Calculated properties

formula, case, theory, remark, equilibrium defect charge state across the full band gap of Al0.25Ga0.75N [e]
Ga dangling bond (backed by three N) with Zn in place of the Ga near the interface of Al2O3 on Al0.25Ga0.75N(0001), "Al2O3/Al0.25Ga0.75N interface 1, gallium-polar (0001) orientation of the Al0.25Ga0.75N, 0.8 Å into the Al0.25Ga0.75N", r2SCAN meta-GGA, one site in one model; shallow levels aren't counted, 0.00
O-vacancy–2F complex near the interface of a SiO2 overlayer on the polar Al0.25Ga0.75N faces, d = 1.0 Å into a-SiO2 from the metal-polar (0001) Al0.25Ga0.75N interface (#1), r2SCAN meta-GGA, one site in one model; shallow levels aren't counted, 0.00
"N dangling bond backed by two Si and one Al, with the N replaced by O, near the Si3N4/polar Al0.25Ga0.75N interfaces", d = 1.1 Å into a-Si3N4 from the metal-polar (0001) Al0.25Ga0.75N interface (#1), r2SCAN meta-GGA, one site in one model; shallow levels aren't counted, 0.00